Crystal & Functional & Smallest bond length between C of the adsorbate and Ru of the surface [Å] & Smallest bond length between O of the adsorbate and Ru of the surface [Å] & Longest C-C bond length in the adsorbate [Å] & d(C–O) in the adsorbate [Å] \\
\hline
CH$_{2}$C(O)CHCC(CC)CC_ads on ruthenium (10$\bar{1}$1) & rev-vdW-DF2 & 1.97 & 2.06 & 1.48 & 1.36 \\